DFT results

- Ti$_{2}$InN MAX phase: LAK density of states within about 0.2 eV of the Fermi level 0.528 states/eV per atom
- C10H16N2O8Pd (P1), at 0.5 GPa: r2SCANh calculated band gap 3.8 eV
- TaSSe, sheet: r2SCAN (remark: doubtful) work function 5.9 eV
- cubic SrFeO$_{3}$, moments aligned in the same direction: PBEsol volume 11 Å³ per atom
- C4H6Cl10Si4 (P-1), at 4 GPa: HSE06+D3(BJ) (remark: without LO-TO splitting) top optical phonon 3140 cm⁻¹
- rhombohedral W$_{2}$Co$_{3}$Ni$_{3}$ (R32), (0001)-plane biaxial strain: +2.25%, cell clamped out of plane: MACE-MPA-0 (machine-learned potential) energy relative to the unstrained cell 22.13 meV/atom, mean in-plane stress, positive in tension 12.37 GPa
- CoNi5 (P2/m), +0.5% biaxial strain in the (100) plane: SOGGA11 calculated band gap 0.0 eV
- rhombohedral KAg$_{2}$AsCl$_{6}$ (R3), same cell size and shape as KAg$_{2}$SbCl$_{6}$: r2SCAN (remark: doubtful: it relaxed to a cell whose proportions differ from the given one's by over 8%) hole mass (harmonic mean over directions) 3.194 m_e
- orthorhombic Al$_{4}$ZrGeO$_{10}$ (Amm2): LDA mean electron mass 0.57 electron masses
- triclinic C$_{10}$H$_{4}$Cl$_{5}$NO$_{2}$S (P-1), -1% strain applied along the [001] axis: r2SCAN+rVV10 calculated smallest direct gap 2.378 eV
- tetragonal ordered Ba$_{0.5}$Sr$_{0.5}$Cl$_{2}$ (P4/mmm), (110) plane strained biaxially by +2.4%: PET-OMat-S (machine-learned potential) energy relative to the unstrained cell 7.034 meV/atom, mean in-plane stress, positive in tension 1.442 GPa
- cubic W$_{2}$CrMn (Fm-3m): SOGGA11 lowest optical phonon at the zone centre (negative if imaginary) 140.2 cm⁻¹
- monoclinic FrAg$_{2}$CuS$_{2}$ (C2/m): PBEsol transverse speed of sound in a polycrystal 1.238 km/s, elastic Debye temperature 132.4 K
- monoclinic ordered Cu$_{2}$Hf$_{0.5}$Zr$_{0.5}$Se$_{3}$ (Pm), -1.6% strain applied along the [010] axis: r2SCAN+D3(BJ) energy relative to the unstrained cell 2.148 meV/atom, uniaxial stress, positive in tension -1.938 GPa
- rhombohedral Zr$_{2}$AuAl$_{3}$ (R-3m): r2SCAN energy of formation -0.7 eV per atom
- monoclinic Ca$_{2}$RuAsO$_{6}$ (C2/m): r2SCAN net moment 0.1 μB per atom
- Nb3Ni2Si3Ge (Cm): r2SCAN+rVV10 calculated band gap 0.0 eV
- trigonal Ru$_{2}$Co$_{7}$Ni (P3m1), under an applied pressure of 20 GPa: r2SCAN net moment 1.2 μB per atom
- trigonal CsMoSO$_{6}$ (P312): WC net moment 0.1 μB per atom
- tetragonal BaAgZn$_{6}$ (P4/mmm): SOGGA11 volume 22 Å³ per atom
- BaScRhO6 (P-31c): r2SCAN net moment 0.2 μB per atom
- Ru2Sb3 (R-3c), on the lattice of Fe2Sb3: r2SCAN density of states within about 0.2 eV of the Fermi level 0.591 states/eV per atom
- orthorhombic GaLuO$_{3}$ (Cmcm): r2SCAN (remark: doubtful: it includes the strain energy of another functional's geometry) energy of formation -3.0 eV per atom
- BaS (Pm-3m), at 3 GPa: GLLB-SC (remark: doubtful) hole mass (harmonic mean over directions) 0.541 m_e
- triclinic C$_{2}$F$_{6}$Hg$_{2}$O$_{6}$Se$_{2}$ (P-1), under an applied pressure of 1.5 GPa: rVV10 mean electron mass 0.87 electron masses
- LiVPO5 (Aem2): r2SCAN calculated band gap 1.3 eV
- orthorhombic Ta$_{5}$Nb$_{4}$ (Fmmm): HSE06 energy of formation 0.0 eV per atom
- trigonal Mg$_{2}$In$_{2}$S$_{3}$Te$_{2}$ (P-3m1): r2SCAN mean electron mass 0.32 electron masses
- cubic UPt$_{2}$In (Fm-3m): r2SCAN (remark: not the ground state) energy of formation -0.7 eV per atom
- LaScWO6 (P312): r2SCAN calculated smallest direct gap 3.807 eV
- wurtsalt ZnZrN$_{2}$: PBEsol elastic Debye temperature 533.4 K
- orthorhombic Pd$_{4}$InSn$_{2}$Sb (Pmm2): r2SCAN density of states within about 0.2 eV of the Fermi level 0.382 states/eV per atom, shear modulus (Hill average) 27.00 GPa, Young's modulus (Hill average) 74.99 GPa, Poisson's ratio (Hill average) 0.389, longitudinal speed of sound in a polycrystal 3.888 km/s, transverse speed of sound in a polycrystal 1.660 km/s